Computed values

SevenNet-l3i5 (machine-learned potential) predicts that RhRu2Al3 [P-3m1, no. 164] has an enthalpy of formation of -0.85 eV/atom.